zinc-blende GeSi, Gd on Ge's site by DD-RSH-CAM -> distance between Gd and its nearest neighbor Si in the +1 charge state 2.73 Å, off-center displacement of Gd (charge state +1) 1.18 Å, distance between Gd and its nearest neighbor Si in the 0 charge state 2.73 Å, off-center displacement of Gd (charge state 0) 1.14 Å, distance between Gd and its nearest neighbor Si in the -1 charge state 2.74 Å, off-center displacement of Gd (charge state -1) 1.11 Å